Computed values

DFT (r2SCAN) run on Mg₄₀Zn₇GeN₃₂ (Imm2) finished: density = 3.31 g cm⁻³, ΔE vs. competing phases = 141 meV per atom, cohesive energy = 3.62 eV per atom
hybrid DFT (HSE06) run on HgGaSbTe (R3m) (remark: without spin-orbit coupling) finished: calculated band gap = 0.23 eV
DFT (r2SCAN) run on Y₂Ni₂Au (111) (Cmmm), slab: large finished: r²SCAN adsorption energy of Cl = -2.69 eV, OH adsorption energy using the regularized-restored SCAN (r²SCAN) functional = -2.27 eV, difference in adsorption energy (Cl minus OH) at the r2SCAN level = -0.422 eV
DFT (r2SCAN) run on rock salt YN (100) (Fm-3m) finished: IP = 3.32 eV